Crystal  Symmetry  System  Functional  Remark  Result
Bi3SbS2Te4  Cm, monoclinic  (010) surface, t_film = 4.2 Å  DFT (LDA)  -  average nearest-neighbor distance ⟨d_NN⟩ 2.650 Å; film thickness (nucleus to nucleus) 4.196 Å; closest atom–atom distance 2.452 Å
In2PBr  Pmn21  sheet, 1 layer  PBE+D3(BJ)  -  average nearest-neighbor distance ⟨d_NN⟩ 2.664 Å; distance between the outermost atomic planes 9.515 Å; lattice constant a 3.837 Å; lattice parameter b 5.422 Å
ZrNbC2  R-3m, rhombohedral  (11-20) surface, t_film = 4.9 Å  DFT (PBE)  -  average nearest-neighbor distance ⟨d_NN⟩ 2.196 Å; film thickness (nucleus to nucleus) 3.189 Å; closest atom–atom distance 2.161 Å
wurtzite ZnS  P6_3mc, hexagonal  (11-20) surface, t_film = 5.7 Å  DFT (PBEsol)  -  average nearest-neighbor distance ⟨d_NN⟩ 2.264 Å; film thickness (nucleus to nucleus) 4.024 Å; closest atom–atom distance 2.237 Å
β-FeB  -  (010) surface, t_film = 7.4 Å  DFT (PBE)  -  average nearest-neighbor distance ⟨d_NN⟩ 1.932 Å; film thickness (nucleus to nucleus) 5.819 Å; closest atom–atom distance 1.765 Å
PdTaNbS6  Cm  sheet, 2 layers  PBE+D3(BJ)  -  average nearest-neighbor distance ⟨d_NN⟩ 2.402 Å; distance between the outermost atomic planes 9.394 Å; average layer-to-layer distance 5.733 Å
α-ZrSi  -  (010) surface, t_film = 7.6 Å  DFT (PBE)  -  average nearest-neighbor distance ⟨d_NN⟩ 2.558 Å; film thickness (nucleus to nucleus) 5.817 Å; closest atom–atom distance 2.410 Å
orthorhombic tridymite (SiO2)  C2221  (110) surface, 8.7 Å film  DFT (PBEsol)  -  average nearest-neighbor distance ⟨d_NN⟩ 1.620 Å; film thickness (nucleus to nucleus) 5.416 Å; closest atom–atom distance 1.593 Å
PtNiSi2  Pmc2_1, orthorhombic  (010) surface, t_film = 5.9 Å  DFT (PBE)  -  average nearest-neighbor distance ⟨d_NN⟩ 2.324 Å; film thickness (nucleus to nucleus) 4.603 Å; closest atom–atom distance 2.300 Å
Cd2Hg3SeTe4  Imm2, orthorhombic  (100) surface, t_film = 9.1 Å  DFT (PBEsol)  -  average nearest-neighbor distance ⟨d_NN⟩ 2.709 Å; film thickness (nucleus to nucleus) 7.464 Å; closest atom–atom distance 2.596 Å
TaNbC  P3m1, trigonal  (11-20) surface, t_film = 6.3 Å  DFT (PBE)  -  average nearest-neighbor distance ⟨d_NN⟩ 2.117 Å; film thickness (nucleus to nucleus) 4.584 Å; closest atom–atom distance 2.084 Å
BiSb  R3m, rhombohedral  (11-20) surface, t_film = 13.3 Å  DFT (PBEsol)  -  average nearest-neighbor distance ⟨d_NN⟩ 2.979 Å; film thickness (nucleus to nucleus) 11.49 Å; closest atom–atom distance 2.967 Å
Lu2O3  P-3m1, trigonal  (0001) surface, t_film = 11.3 Å  DFT (PBEsol)  -  average nearest-neighbor distance ⟨d_NN⟩ 2.197 Å; film thickness (nucleus to nucleus) 9.754 Å; closest atom–atom distance 2.121 Å
Cu2Zn  I4/mmm, tetragonal  (100) surface, t_film = 5.3 Å  DFT (PBEsol)  -  average nearest-neighbor distance ⟨d_NN⟩ 2.446 Å; film thickness (nucleus to nucleus) 3.884 Å; closest atom–atom distance 2.399 Å
hcp Fe  P6_3/mmc, hexagonal  (11-20) surface, t_film = 6.1 Å  DFT (PBEsol)  doubtful  average nearest-neighbor distance ⟨d_NN⟩ 2.318 Å; film thickness (nucleus to nucleus) 4.655 Å; closest atom–atom distance 2.312 Å
tetragonal LaC2  -  (110) surface, t_film = 5.5 Å  DFT (PBEsol)  -  average nearest-neighbor distance ⟨d_NN⟩ 1.738 Å; film thickness (nucleus to nucleus) 2.751 Å; closest atom–atom distance 1.299 Å
Heusler TiAlRu2  -  (110) surface, t_film = 6.4 Å  DFT (PBEsol)  -  average nearest-neighbor distance ⟨d_NN⟩ 2.533 Å; film thickness (nucleus to nucleus) 4.425 Å; closest atom–atom distance 2.516 Å
CuPt-ordered Ga2AsSb  R3m, rhombohedral  (11-20) surface, t_film = 8.3 Å  DFT (PBEsol)  -  average nearest-neighbor distance ⟨d_NN⟩ 2.491 Å; film thickness (nucleus to nucleus) 7.177 Å; closest atom–atom distance 2.434 Å
Hg5S4Se  I-4m2, tetragonal  (100) surface, t_film = 8.4 Å  DFT (PBEsol)  -  average nearest-neighbor distance ⟨d_NN⟩ 2.492 Å; film thickness (nucleus to nucleus) 6.830 Å; closest atom–atom distance 2.463 Å
LiCuClBr  P3m1, trigonal  (11-20) surface, t_film = 3.9 Å  DFT (PBEsol)  -  average nearest-neighbor distance ⟨d_NN⟩ 2.265 Å; film thickness (nucleus to nucleus) 2.453 Å; closest atom–atom distance 2.205 Å
Cu3Au-type Ni3Mn  -  (111) surface, t_film = 6.1 Å  DFT (PBEsol)  -  average nearest-neighbor distance ⟨d_NN⟩ 2.451 Å; film thickness (nucleus to nucleus) 4.156 Å; closest atom–atom distance 2.446 Å
NbMo  Cmmm  (010) surface, 6.9 Å film  DFT (PBE)  -  average nearest-neighbor distance ⟨d_NN⟩ 2.745 Å; film thickness (nucleus to nucleus) 4.647 Å; closest atom–atom distance 2.711 Å
bcc Ta  -  (110) surface, t_film = 9.3 Å  DFT (r2SCAN)  -  average nearest-neighbor distance ⟨d_NN⟩ 2.778 Å; film thickness (nucleus to nucleus) 6.797 Å; closest atom–atom distance 2.778 Å
TiSi  Cmmm  (010) surface, 8.2 Å film  DFT (PBEsol)  -  average nearest-neighbor distance ⟨d_NN⟩ 2.622 Å; film thickness (nucleus to nucleus) 6.142 Å; closest atom–atom distance 2.621 Å
BaSi2  -  (11-20)-oriented film, about 10 Å thick, with strontium in place of the outermost barium  DFT (LDA)  -  average nearest-neighbor distance ⟨d_NN⟩ 2.699 Å; distance between the outermost atomic planes 8.334 Å; d_NN between a substituted site and the rest of the film 3.403 Å
tetragonal zircon BiVO4  I4_1/amd, tetragonal  (110) surface, t_film = 7.8 Å  DFT (PBE)  -  average nearest-neighbor distance ⟨d_NN⟩ 1.833 Å; film thickness (nucleus to nucleus) 7.112 Å; closest atom–atom distance 1.683 Å
HfMoAs4  Cm, monoclinic  (010) surface, t_film = 5.0 Å  DFT (PBEsol)  -  average nearest-neighbor distance ⟨d_NN⟩ 2.536 Å; film thickness (nucleus to nucleus) 3.654 Å; closest atom–atom distance 2.455 Å
Si3N4  -  (0001)-oriented film, about 7 Å thick, with phosphorus in place of the outermost nitrogen  DFT (PBE)  -  average nearest-neighbor distance ⟨d_NN⟩ 1.719 Å; distance between the outermost atomic planes 8.132 Å; d_NN between a substituted site and the rest of the film 2.265 Å
ferroelectric LiTaO3  -  (11-20) surface, t_film = 10.4 Å  DFT (PBE)  -  average nearest-neighbor distance ⟨d_NN⟩ 1.906 Å; film thickness (nucleus to nucleus) 9.834 Å; closest atom–atom distance 1.804 Å
FeNi2  I4/mmm, tetragonal  (001) surface, t_film = 10.6 Å  DFT (PBE)  -  average nearest-neighbor distance ⟨d_NN⟩ 2.472 Å; film thickness (nucleus to nucleus) 8.706 Å; closest atom–atom distance 2.456 Å
AuIn2  Fm-3m, cubic  (110) surface, t_film = 6.9 Å  DFT (PBEsol)  -  average nearest-neighbor distance ⟨d_NN⟩ 2.818 Å; film thickness (nucleus to nucleus) 4.846 Å; closest atom–atom distance 2.791 Å
PtNiGeSi  P2_1/m, monoclinic  (010) surface, t_film = 3.5 Å  DFT (PBEsol)  -  average nearest-neighbor distance ⟨d_NN⟩ 2.267 Å; film thickness (nucleus to nucleus) 3.158 Å; closest atom–atom distance 2.187 Å